Computed values

HSE06 ΔSCF on r2SCAN geometries gives a hydroxyl's O at interstitial H (charge +1) in amorphous In-Zn oxide (In:Zn = 1:3) (remark: a learned potential made the glass; without the cell's charged background, about 0.2 eV higher per unit of positive charge; some sites include a lasting rearrangement of the glass) a mean O 1s core-level binding-energy shift over the 12 sites bonded to 3 Zn (relative to the O mean in the defect-free film) of 1.49 eV.
r2SCAN ΔSCF on HSE06 geometries predicts that an O atom (bonded to 2 Si at 1.61 to 1.63 Å with an angle of 138°; 3.3 Å from the defect's centre; 1.4 Å into the amorphous SiO2 from the interface) at a Ge dangling bond (backed by two Si and one Ge) (charge 0; spin moment 1 μB; 0.9 Å into the Si0.25Ge0.75 from the interface) in a stack of SiO2/Si0.25Ge0.75(001) stack (unstrained substrate) (remark: atoms' shifts narrowly missed their lab check; one small model of the interface; the alloy is an ordered stand-in; the mean of any spin-split line) has an O 1s binding energy shift with respect to the same atom without the defect of -0.05 eV.
r2SCAN ΔSCF on HSE06 geometries predicts that an O atom (bonded to 1 Si at 1.63 Å and 2 Hf at 2.10 to 2.40 Å; 2.3 Å from the defect's centre; 0.3 Å into the amorphous HfO2 from the SiO2/HfO2 interface nearest the channel's upper face) at an O vacancy (charge 0; 0.9 Å into the amorphous HfO2 from the SiO2/HfO2 interface nearest the channel's upper face) in a stack of HfO2/SiO2 (IL)/Si(110) (remark: atoms' shifts narrowly missed their lab check; one small model of the interface; includes this model's interface dipole) has an O 1s core-electron binding energy (CEBE) minus its mean inside the amorphous SiO2 on the channel's top face without the defect of -0.52 eV.
PBEsol ΔSCF on HSE06 geometries predicts that an O atom (bonded to 2 Si at 1.60 to 1.62 Å with an angle of 146°; 3.3 Å from the defect's centre; 4.3 Å into the amorphous SiO2 from the other interface) at interstitial H (charge -1; 5.1 Å into the amorphous SiO2 from the interface) in a stack of SiO2/Si(001) under 1.5% biaxial compressive strain (remark: atoms' shifts narrowly missed their lab check; one small model of the interface) has an O 1s binding energy shift with respect to the same atom without the defect of -0.80 eV, an O 1s core-level shift in the initial-state approximation, with respect to the same atom in the absence of the defect of -0.77 eV and a final-state relaxation contribution to the O 1s BE shift vs. the same atom with no defect of -0.03 eV.
PBEsol ΔSCF on HSE06 geometries predicts that an O atom (bonded to 3 Al at 1.77 to 1.94 Å; 2.4 Å from the defect's centre; 4.5 Å into the amorphous Al2O3 from the interface) at an O vacancy (charge +2; 3.3 Å into the amorphous Al2O3 from the interface) in a stack of a-Al2O3 on a-In3GaZn2O8 (remark: atoms' shifts narrowly missed their lab check; one small model of the interface; includes a wider rearrangement of the stack) has a ΔEB(O 1s) referenced to the average line position inside the a-Al2O3 layer without the defect of 0.87 eV, an O 1s core-level shift in the initial-state approximation, relative to the average for atoms inside the amorphous Al2O3 in the absence of the defect of 0.96 eV and a screening contribution to the O 1s binding-energy shift with respect to the average inside the a-Al2O3 without the defect of -0.09 eV.
r2SCAN ΔSCF predicts that the H–S complex (H_i–S_O) in monoclinic hafnium dioxide [P21/c, No. 14] (charge +3, on the O site with 3 Hf at 2.04 to 2.14 Å, atom: O with 1 H at 0.98 Å, 3 Hf at 2.23 to 2.29 Å, 1 O at 2.55 Å and 1 S at 2.61 Å, 1.0 Å from the defect) (remark: such values missed their lab check) has an oxygen 1s core-electron binding energy minus its value at the same site in the defect-free lattice of 2.50 eV, an O 1s XPS chemical shift vs. the mean of all oxygen sites in the defect-free crystal of 2.26 eV, an initial-state contribution to the O 1s core-level shift relative to the same site in the perfect crystal of 1.96 eV and a final-state relaxation contribution to the O 1s BE shift from the perfect-lattice value at the same site of 0.54 eV.
PBEsol ΔSCF on r2SCAN geometries predicts that the Zr–Ga complex (ZrIn–GaIn) in bixbyite indium sesquioxide (charge +1, on the In site with 6 O at 2.18 Å and the In site with 6 O at 2.13 to 2.23 Å, atom: O with 1 Zr at 2.08 Å, 1 Ga at 2.11 Å and 2 In at 2.29 Å, 2.1 Å from the defect) (remark: such values missed their lab check) has an O 1s binding energy shift with respect to the pristine bulk of 0.37 eV.
HSE06 ΔSCF on r2SCAN geometries gives an O atom (neighbours Ga at 1.86 Å (which has 4 O), Ga at 1.93 Å (5 O), In at 2.06 Å (5 O); 3.76 Å from the defect) at an O vacancy (charge 0; the missing O was bonded to 3 Ga; nearest metals Ga at 1.5 Å, Ga at 1.6 Å, Ga at 2.3 Å, In at 3.5 Å and Ga at 3.7 Å) in amorphous In-Ga-O with In:Ga = 1:5 (remark: not checked against measurements; a learned potential made the glass) a ΔBE(O 1s) relative to the O mean in the defect-free film of -0.27 eV.
r2SCAN ΔSCF on r2SCAN+rVV10 geometries predicts that an O atom (in C3MnO3; bonded to C; one of 3 alike) of the adsorbed product of the step O-H* + Mn(MeCp)(CO)3 → O-Mn(CO)3* + MeCpH on α-cristobalite SiO2(101) with 4.9 single silanols per nm² (coverage 0.61 per nm²) (remark: not checked against measurements; the product may have lower forms) has a core-level O 1s binding-energy shift (relative to O bonded to C in gaseous Mn(MeCp)(CO)3) of 0.24 eV, an initial-state part of the O 1s shift (relative to O bonded to C in gaseous Mn(MeCp)(CO)3) of 0.72 eV and a final-state (screening) part of the O 1s shift (relative to O bonded to C in gaseous Mn(MeCp)(CO)3) of -0.48 eV.
HSE06 ΔSCF on r2SCAN geometries gives an O atom (neighbours Ga at 1.88 Å (which has 4 O), In at 2.13 Å (6 O), In at 2.26 Å (6 O)) in amorphous InGaZnO_x (In/Ga/Zn molar ratio 3/2/1) (quenched sample no. 5, free of defects) (remark: not checked against measurements; a learned potential made the glass) a ΔBE(O 1s) relative to the O mean in the defect-free film of -0.16 eV.
HSE06 ΔSCF on r2SCAN geometries predicts that Zr on Y's site next to interstitial O in cubic Y2O3 [Ia-3] (charge -1, on the Y site with 6 O at 2.25 to 2.33 Å, atom: O with 1 Zr at 2.06 Å, 3 Y at 2.26 to 2.29 Å and 4 O at 2.51 to 2.65 Å, part of the defect) (remark: such values missed their lab check) has an O 1s binding energy shift with respect to the pristine bulk of -0.74 eV.
HSE06 ΔSCF on r2SCAN+rVV10 geometries predicts that an O atom (in CO; bonded to C) of reacted CO (inserted into a surface Ge-Si bond) on Si0.5Ge0.5(100), with OH on each dimer's Si and H on its Ge, on alternate sides of the row (coverage 0.82 per nm²) (remark: not checked against measurements; one random arrangement of the alloy; other products may be lower; less sure, as electrons probably drifted into a level that the hole pulls down) has an EB(O 1s) − EB(O 1s, O bonded to C in CO gas) of -7.16 eV.
HSE06 ΔSCF on r2SCAN geometries predicts that an O atom (neighbours Ga at 1.84 Å (which has 4 O), In at 2.17 Å (6 O), In at 2.19 Å (6 O)) in amorphous InGaZnO_x (In/Ga/Zn molar ratio 3/1/1) (quenched sample no. 8, free of defects) (remark: not checked against measurements; a learned potential made the glass) has a ΔBE(O 1s) relative to the O mean in the defect-free film of 0.26 eV.
HSE06 ΔSCF on r2SCAN geometries gives Al on Ga's site next to Zn on Ga's site in β-Ga2O3 [C2/m] (charge -1, on the Ga site with 6 O at 1.94 to 2.07 Å, atom: O with 1 Ga at 1.81 Å, 1 Al at 1.84 Å and 1 Zn at 2.03 Å, 1.8 Å from the defect) (remark: such values missed their lab check) an oxygen 1s core-electron binding energy minus its value at the same site in the defect-free lattice of -0.90 eV and an O 1s XPS chemical shift vs. the mean of all oxygen sites in the defect-free crystal of -1.13 eV.
PBEsol ΔSCF on HSE06 geometries predicts that an O atom (bonded to 2 Si at 1.61 to 1.64 Å with an angle of 141°; 4.1 Å from the defect's centre; 0.8 Å into the amorphous SiO2 from the Si0.75Ge0.25/SiO2 interface at the channel's lower face) at a Si dangling bond (backed by two Ge and one Si) with added Cl (charge 0; 0.1 Å into the Si0.75Ge0.25 from the Si0.75Ge0.25/SiO2 interface at the channel's lower face) in a stack of HfO2/SiO2/Si0.75Ge0.25(001) (channel strained to Si) (remark: atoms' shifts narrowly missed their lab check; one small model of the interface; the alloy is an ordered stand-in) has an O 1s binding energy shift with respect to the same atom without the defect of 0.08 eV, an O 1s core-level shift in the initial-state approximation, with respect to the same atom in the absence of the defect of 0.10 eV and a final-state relaxation contribution to the O 1s BE shift vs. the same atom with no defect of -0.02 eV.
HSE06 ΔSCF predicts that an O atom (bonded to 3 Si at 1.76 to 1.88 Å; 2.6 Å from the defect's centre; 1.6 Å into the Si0.75Ge0.25 from the interface) at interstitial H (charge +1; 0.4 Å into the amorphous SiO2 from the interface) in a stack of SiO2 on Si0.75Ge0.25(001) strained to Si (remark: atoms' shifts narrowly missed their lab check; one small model of the interface; the alloy is an ordered stand-in; includes a wider rearrangement of the stack) has an O 1s binding energy shift with respect to the same atom without the defect of 2.16 eV.
r2SCAN ΔSCF predicts that an O atom (bonded to 3 Zr at 2.10 to 2.17 Å; 3.0 Å into the amorphous ZrO2 from the electrode's outer plane) in a stack of amorphous ZrO2 sandwiched between two Pt(111) electrodes (remark: atoms' shifts narrowly missed their lab check; one small model of the interface; the shift's zero is unsure by a few tenths of an eV) has an O 1s CLS vs. mean BE in a-ZrO2 at 3–5.5 Å from the metal of 0.24 eV.
LAK ΔSCF on r2SCAN geometries gives an O atom (neighbours Ga at 1.91 Å (which has 4 O), Zn at 2.02 Å (4 O), Zn at 2.07 Å (4 O), In at 2.21 Å (6 O)) in amorphous InGaZnO_x (In/Ga/Zn molar ratio 2/1/3) (quenched sample no. 3, free of defects) (remark: not checked against measurements; a learned potential made the glass) a ΔBE(O 1s) relative to the O mean in the defect-free film of 0.18 eV.
HSE06 ΔSCF on r2SCAN geometries gives an O atom (neighbours Ga at 1.83 Å (which has 4 O), Ga at 1.92 Å (4 O), Ga at 1.96 Å (3 O); 3.3 Å from the defect) at an O vacancy (charge 0; the missing O was bonded to 3 In and 1 Ga; nearest metals Ga at 1.6 Å, In at 2.1 Å, In at 2.6 Å, In at 2.6 Å and Ga at 3.6 Å) in amorphous In-Ga oxide (In:Ga = 1:1) (remark: not checked against measurements; a learned potential made the glass) a ΔBE(O 1s) relative to the O mean in the defect-free film of 0.80 eV.
HSE06 ΔSCF predicts that an O atom (bonded to 2 Si at 1.61 to 1.64 Å with an angle of 147°; 2.4 Å from the defect's centre; 0.6 Å into the amorphous Si4O5N2 from the interface) at a regular Si-Si bond with added F (charge 0; spin moment 1 μB; 0.9 Å into the Si from the interface) in a stack of Si4O5N2 film on the Si(001) substrate (remark: atoms' shifts narrowly missed their lab check; one small model of the interface; the mean of any spin-split line; a bond of the stack has broken) has a ΔEB(O 1s) referenced to the average line position inside the a-Si4O5N2 layer without the defect of -0.82 eV.
PBEsol ΔSCF on r2SCAN geometries gives Ca on Al's site next to Si on Al's site in α-Al2O3 [R-3c] (charge -2, atom: O with 1 Si at 1.67 Å, 2 Al at 1.83 to 2.02 Å and 1 Ca at 2.13 Å, 1.7 Å from the defect) (remark: such values missed their lab check) an O 1s binding energy shift with respect to the pristine bulk of -0.68 eV.
LAK ΔSCF on r2SCAN geometries predicts that an O atom (of a hydroxyl; neighbours In at 2.08 Å (which has 5 O), In at 2.29 Å (6 O), In at 2.44 Å (6 O); H at 0.971 Å; 0.97 Å from the defect) at interstitial H (charge -1; as a hydroxyl; nearest metals In at 2.6 Å, In at 2.7 Å, In at 3.2 Å, In at 3.2 Å and In at 3.4 Å) in amorphous In-Zn-O with In:Zn = 1:1 (remark: a learned potential made the glass; it may ionize in a larger cell; metals trap two of the electrons, and in HSE06 such forms are almost never as stable as charge +1; without the cell's charged background, about 0.2 eV higher per unit of positive charge) has a ΔBE(O 1s) relative to the O mean in the defect-free film of 1.71 eV.
r2SCAN ΔSCF on HSE06 geometries predicts that an O atom (bonded to 3 Zr at 2.00 to 2.58 Å; 2.4 Å from the defect's centre; 5.4 Å into the amorphous ZrO2 from the other interface) at interstitial H (charge -1; 5.2 Å into the amorphous ZrO2 from the interface) in a stack of amorphous ZrO2 on amorphous Al2O3 (remark: atoms' shifts narrowly missed their lab check; one small model of the interface; includes a wider rearrangement of the stack) has an O 1s binding energy shift with respect to the same atom without the defect of -0.18 eV.
LAK ΔSCF on r2SCAN geometries predicts that the O atom (of those within 4 Å) whose 1s level changes most at an O vacancy holding one H (charge -1; with two electrons trapped on metals) in amorphous In-Ga-Zn oxide (In:Ga:Zn = 1:1:2) (remark: not checked against measurements; a learned potential made the glass; without the cell's charged background, about 0.2 eV higher per unit of positive charge; most sites may ionize in a larger cell; some sites include a lasting rearrangement of the glass; most sites are probably less stable than at charge +1) has a mean O 1s core-level binding-energy shift over 29 sites (relative to the O mean in the defect-free film) of -0.31 eV, a shift in O 1s core-electron binding energy (ΔCEBE) from the O average of the film without defects, minimum of 29 sites of -1.41 eV, a highest of 29 site-resolved oxygen 1s binding-energy shifts, with the oxygen mean in the defect-free film taken as zero of 0.90 eV, a mean core-level binding-energy shift ΔEB of O 1s (3 sites bonded to 1 Ga and 2 Zn, zero at the O average of the defect-free film) of 0.14 eV, a mean core-level binding-energy shift ΔEB of O 1s (3 sites bonded to 1 Ga and 3 Zn, zero at the O average of the defect-free film) of 0.50 eV and an O 1s core-level shift (CLS) averaged over the 3 sites with 1 In, 1 Ga and 2 Zn as bonded neighbours, referenced to the mean O binding energy in the defect-free film of 0.14 eV.